DFT results

Formula & Symmetry & System & Method & Remark & Result & measured \\
\hline
Sb$_2$AsTe$_2$ & C2/m & - & r²SCAN+rVV10 & - & volume 30.5 Å³ per atom & - \\
CrIr$_3$B & P6$_3$/mmc & - & r2SCAN meta-GGA & - & density 16.52 g/cm³; cohesive energy 6.22 eV/atom; states at Fermi level 0.93 per eV per atom & - \\
Fe$_2$O$_3$ & C2/c & transition: Curie & r²SCAN+U fit to orders & - & mean-field Curie temperature by the fit to orders 1136 K; Curie-Weiss temperature by the fit to orders -1171 K; magnon bandwidth by the fit to orders 167 meV; spin-wave stiffness by the fit to orders 870 meV Å² & Fe2O3 (hematite, R-3c): Curie-Weiss temperature -2000 K \\
CaPt & F-43m & - & DFT (PBE) & - & energy of formation -0.24 eV per atom & - \\
NaRhHg$_3$ & Pm$\bar{3}$m & - & r2SCAN meta-GGA & - & density 8.60 g/cm³; energy above competing phases 124 meV/atom; cohesive energy 1.64 eV/atom; states at Fermi level 0.30 per eV per atom & - \\
Cs3W2Cl9 & P-3m1 & - & r²SCAN+U+rVV10 & - & density 4.51 g/cm³ & - \\
Co$_2$NiCu$_2$ & R$\bar{3}$m & - & r2SCAN meta-GGA & - & largest atomic moment 1.95 μB; magnetisation 0.00 T; size of the spin polarisation at Fermi level 0.0 %; lead of parallel spins over the best other order -8 meV per magnetic atom & - \\
Zr$_2$ZnH$_2$ & I4/mmm & - & r2SCAN meta-GGA & - & net moment 0.00 μB per atom & - \\
GdBiCr$_2$O$_6$ & Pmc2$_1$ & - & r2SCAN meta-GGA & the magnetic order is undecided & largest atomic moment 6.86 μB; magnetisation 0.00 T; lead of parallel spins over the best other order -32 meV per magnetic atom & - \\
RbNaCu$_2$O$_4$ & P$\bar{1}$ & - & r²SCAN+rVV10 & - & computed least direct gap 1.37 eV & - \\
GaCr3MoSe8 & Cm & - & DFT (PBE) & - & largest atomic moment 2.07 μB; magnetisation 0.13 T; lead of parallel spins over the best other order -34 meV per magnetic atom & - \\
CaPt2Si2 & I4/mmm & no spin & r2SCAN meta-GGA & - & energy of formation -0.96 eV per atom & - \\
SrRuP & P2$_1$3 & - & DFT (PBE) & - & net moment 0.00 μB per atom & - \\
KNaSmNbO$_5$ & P4/nmm & - & HSE06 hybrid DFT & - & volume 14.8 Å³ per atom & - \\
Mn2ZrN2 & C2/m & - & r²SCAN+rVV10 & - & energy of formation -1.05 eV per atom & - \\
Sr$_{10}$Mn$_7$Re$_8$O$_{44}$ & R$\bar{3}$ & - & r²SCAN+U & - & computed band gap 0.00 eV & - \\
RbCuCl$_3$ & C2/c & - & a test of r²SCAN's magnetic order (no splitting calculated) & - & mean altermagnetic splitting in HSE06 0.000 eV & - \\
KCo$_2$O$_4$ & P2$_1$/m & - & r2SCAN meta-GGA & - & net moment 0.14 μB per atom & - \\
Rh$_2$F$_{13}$ & P$\bar{1}$ & - & r2SCAN meta-GGA & - & net moment 0.00 μB per atom & - \\
cubic Cs2InAsCl6 & #225 & gap: HSE06, wavelength: 589, thickness: 500 & an independent-particle absorption spectrum (r²SCAN+rVV10, shifted to HSE06's gap) & - & computed height of the onset of absorption above the band gap 0.04 eV; spread of the onset of absorption between polarisations 0.00 eV & - \\
Lu$_2$TiO$_5$ & C2/c & - & r2SCAN meta-GGA & - & density 7.91 g/cm³; energy above competing phases 65 meV/atom; cohesive energy 7.08 eV/atom & - \\
KIrTlH$_7$ & Cm & - & HSE06 hybrid DFT & - & computed least direct gap 3.62 eV & - \\
LaAlH$_6$ & R$\bar{3}$m & - & QSGW & - & least direct gap by QSGW 5.02 eV & - \\
LiCaBi & Pnma & - & r²SCANh & - & energy of formation -1.00 eV per atom & - \\
TmPaTc$_2$ & Fm$\bar{3}$m & - & r2SCAN meta-GGA & - & density 12.70 g/cm³; energy above competing phases 28 meV/atom; states at Fermi level 0.67 per eV per atom & - \\
U3P2S & P-3m1 & - & r2SCAN meta-GGA & - & net moment 1.35 μB per atom & - \\
Sr2CuAuAs2 & Pmmn & - & r²SCAN+rVV10 & - & density 7.00 g/cm³; energy above competing phases 1 meV/atom; cohesive energy 3.99 eV/atom & - \\
LiNi$_2$AlO$_4$ & Cmmm & - & PBE+U & - & energy of formation -2.06 eV per atom & - \\
SrCd$_2$I$_6$ & P$\bar{3}$m1 & - & HSE06+D3 & - & computed band gap 3.39 eV & - \\
La$_2$MgVO$_6$ & P2$_1$/c & - & r²SCAN+U & - & energy of formation -3.33 eV per atom & - \\
VW$_2$CAs & Cmcm & - & r2SCAN meta-GGA & - & energy of formation -0.10 eV per atom & - \\
CoMn$_3$O$_8$ & Pm & - & r²SCAN+U & - & largest atomic moment 2.59 μB; magnetisation 0.00 T & - \\